Calculated properties

Within r2SCAN, NaMgN [No. 194] is found to have a crystal density of 2.35 g/cm^3, an energy relative to competing phases of 230 meV per atom and an atomisation energy per atom of 2.83 eV/atom.

W3Te2Se4 [No. 63] was studied in r²SCAN+rVV10, where its crystal density equals 9.21 g/cm^3, its energy relative to competing phases equals 21 meV per atom and its atomisation energy per atom equals 4.98 eV/atom.